Computed values

Cs8Mg4SbAs3I4 (P1); AM05 (remark: doubtful: it includes the strain energy of another functional's geometry); enthalpy of mixing ΔH_mix from the Ima2 end members Cs2MgAsI and Cs2MgSbI: 0.034 meV per atom